Calculated properties

With r2SCAN on r2SCAN+rVV10 geometries, we obtain for a surface Hf atom (bonded to 6 O, and to N of the adsorbate; 1.9 Å below the adsorbate-free surface's top heavy atom) beside intact adsorbed NF3 on surface-hydroxylated m-HfO₂(-111) (2.3 OH_t and 2.3 OH_br per nm²) (coverage 0.76 per nm²) (remark: at best metastable, as a reacted form is lower) a ground-state QTAIM charge of Hf of 2.63 e and a net Bader charge of the core-ionized hafnium atom, core-hole charge included of 2.76 e.